First-principles data

the (100) monoclinic CN2Na2 surface (space group C2/m) (7.1 Å film) was studied in DFT (r2SCAN), where its electron affinity equals 1.42 eV.
Within DFT (r2SCAN), a neutral Ni vacancy in NiCu2 (space group P-3m1) (27-atom cell) is found to have a density of states within about 0.4 eV of the Fermi level of 0.615 states/eV per atom, a spin polarisation near the Fermi level of -40.46 % and a largest spin moment on one atom of 0.575 μB.